When the (100) surface of Sr2HfZrO6 [I4/m] (5.7 Å film) is calculated with hybrid DFT (HSE06), the ionization energy is 6.22 eV.
We ran DFT-PBEsol on the (10-10) surface of aluminum nitride (AlN) (film 10.8 angstroms in thickness) and found that its ionization energy is 5.72 eV. Measurements on AlN (P63mc) find an ionisation energy of 9.5 eV (air-exposed epitaxial film, unchanged after sputter and anneal, synchrotron ARUPS).
When a two-dimensional crystal of BiSbSe3 is calculated with DFT-PBEsol, the ionization energy is 5.63 eV.
When a neutral vacancy on the Mo sublattice (V_Mo) (next to 6 Se) in a sheet of ordered MoSe1.75S0.25 (calculated in a cell of 36 atoms) is calculated with hybrid DFT (HSE06) (remark: doubtful), the ionization energy is 5.26 eV.
We ran PBE0@PBE on the pyrite-type zinc diselenide (110) surface (film 8.8 angstroms in thickness) and found that its ionization energy is 6.16 eV.
When the (010) surface of Sr2CN2Cl2 [C2/m] (8.5 Å film) is calculated with DFT-PBEsol, the ionization energy is 4.90 eV.
We ran DFT-PBE on the zincblende tin carbide (110) surface [F-43m] (slab thickness 9.0 Å, H-passivated) and found that its ionization energy is 4.56 eV.
When the wurtzite mercury telluride (10-10) surface (film 4.0 angstroms in thickness) is calculated with DFT-PBEsol, the ionization energy is 5.04 eV. In experiments on HgTe (F-43m), the ionisation energy is 5.5 eV (photoelectric threshold).
We ran hybrid DFT (HSE06) on the (11-20) surface of wurtzite InN [P63mc] (7.1 Å film) and found that its ionization energy is 5.87 eV.
When the ordered Mg0.25Cd0.25Zn0.5O (010) surface [Cm] (film 6.6 angstroms in thickness) is calculated with DFT-PBEsol, the ionization energy is 5.89 eV.
We ran revPBE on the (010) surface of tantalum pentoxide (Ta2O5) [Cmmm] (film 13.1 angstroms in thickness) and found that its ionization energy is 5.21 eV.
When the ordered InSe0.5S0.5 (100) surface [Pmn21] (film 8.1 angstroms in thickness) is calculated with DFT-PBEsol, the ionization energy is 5.44 eV.
We ran DFT-PBEsol on the ordered Mg0.5Zn0.5O (100) surface [Pmn21] (film 4.9 angstroms in thickness) and found that its ionization energy is 5.69 eV.
When a (100) film of Al2O3 (about 12 Å thick, with Ga for the outermost Al) is calculated with RPBE, the ionization energy is 6.98 eV.
We ran DFT (r2SCAN) on the CsAg3S2 (100) surface [C2/m] (film 7.3 angstroms in thickness) and found that its ionization energy is 4.13 eV.
When the rocksalt lithium chloride (110) surface (film 8.9 angstroms in thickness) is calculated with HSE06@PBE, the ionization energy is 7.62 eV.
We ran HSE06@PBE on the GaAlO3 (11-20) surface [R-3] (film 7.4 angstroms in thickness) and found that its ionization energy is 8.39 eV.
We ran DFT (r2SCAN) on a (0001)-oriented film of Ba3GaN3 (~8 Å thick, indexed on the ordered crystal's axes, outermost Ga replaced by Sc) and found that its ionization energy is 2.41 eV.
When the ordered Hf0.5Zr0.5O2 (010) surface [P21/m] (film 3.6 angstroms in thickness) is calculated with HSE06@PBE, the ionization energy is 7.39 eV.
We ran PBEsol+U on the BaSrTiSnO6 (100) surface [I-4] (film 11.3 angstroms in thickness) and found that its ionization energy is 5.90 eV.
When the (010) surface of zirconia (ZrO2) [Pca21] (film 15.2 angstroms in thickness) is calculated with DFT-PBEsol, the ionization energy is 7.08 eV.
We ran rev-vdW-DF2 on a (0001) film of LaCl3 (about 9 Å thick, with I for the outermost Cl) and found that its ionization energy is 6.17 eV.
When S replacing Br (S_Br) in a sheet of LiO4Br (1 out of 4) is calculated with DFT-PBE, the ionization energy is 8.21 eV.
When the ordered In0.5Ga0.5Sb (100) surface [Pmn21] (film 8.9 angstroms in thickness) is calculated with r2SCAN+D4, the ionization energy is 4.98 eV.
When a sheet of HfS2 is calculated with DFT (r2SCAN), the ionization energy is 6.73 eV.
When the (100) surface of Ga3AsSb2 [I-4m2] (4.2 Å film) is calculated with hybrid DFT (HSE06), the ionization energy is 5.21 eV.
When the ordered Zr0.5Ti0.5O2 (001) surface [P2/c] (film 12.7 angstroms in thickness) is calculated with PW91, the ionization energy is 6.13 eV.
When the (010) surface of InGaS2Te [Imm2] (7.5 Å film) is calculated with DFT (r2SCAN), the ionization energy is 5.38 eV.
When the ordered Hg0.5Zn0.5S0.5Se0.5 (11-20) surface [R3m] (film 4.1 angstroms in thickness) is calculated with DFT-PBEsol, the ionization energy is 5.70 eV.
When the β-gallium oxide (100) surface (film 12.1 angstroms in thickness) is calculated with DFT (LDA), the ionization energy is 7.48 eV.
When the (110) surface of aluminum arsenide (AlAs) (film 12.2 angstroms in thickness) is calculated with PW91, the ionization energy is 5.37 eV. In experiments on AlAs (F-43m), the ionisation energy is 6 eV.
We ran vdW-DF-cx on a sheet of alpha-SnO [P4/nmm] (1 layer) and found that its ionization energy is 5.21 eV. In the lab, SnO (P4/nmm) shows an ionisation energy of 4.65 eV (film, p-type, measured in air, photoelectron spectroscopy in air).